DFT results

Nd2BiO2 (I4/mmm) by r2SCAN -> elastic stiffness constant C$_{11}$ 128 GPa, elastic stiffness constant C$_{12}$ 61.1 GPa, elastic stiffness constant C$_{13}$ 36.8 GPa, elastic stiffness constant C$_{33}$ 106 GPa, elastic stiffness constant C$_{44}$ 23.8 GPa, elastic stiffness constant C$_{66}$ 50.9 GPa
monoclinic MgPt$_3$B (C2) by r2SCAN -> plasma frequency ω$_p$ 2.78 eV, root-mean-square Fermi velocity 3.97 ×10⁵ m/s, ρλ 27.2 ×10⁻¹⁶ Ω m², minimum plasma frequency 2.39 eV, ω$_p$,max 3.44 eV, resistivity–mean free path product along the best axis 18.7 ×10⁻¹⁶ Ω m²
tetragonal NdRu4B4 (I4_1/acd, tetragonal) by r2SCAN -> magnitude of the B quadrupole coupling constant 0.379 MHz, B NQR frequency ν$_{NQR}$ (highest line) 0.206 MHz
orthorhombic CsSm$_2$CuS$_4$ (Cmcm) by r2SCAN+rVV10 -> m$_e$* (DOS) 0.80 m0, conduction band effective density of states N$_c$ at 300 K 1.8e+19 cm⁻³, energy of the next conduction band above the lowest one 0.01 eV, hole eff. mass 2.3 m0, hole DOS effective mass 4.3 m0, effective density of states in the valence band at 300 K 2.2e+20 cm⁻³
orthorhombic FeI$_2$Cl$_2$ (Cmmm) by r2SCAN+U+rVV10 -> E$_f$ -0.6 eV/atom
orthorhombic CaMg$_5$Ga$_2$ (Immm) by r2SCAN -> bulk modulus B$_0$ 43 GPa
Bi4AuTe7 (P-3m1) by r2SCAN+rVV10 -> ε″ (interband, 0.5 eV) 20, ε″ (interband, 0.75 eV) 25, ε″ (interband, 1 eV) 17, ε″ (interband, 1.25 eV) 19, ε″ (interband, 1.5 eV) 28, ε″ (interband, 2 eV) 49
NbRuCuSn (F-43m) by r2SCAN shifted to the HSE06 gap -> absorption coefficient at 589 nm from direct transitions 79 per μm, ideal PCE at 0.5 μm absorber thickness (direct transitions only) 9.3 %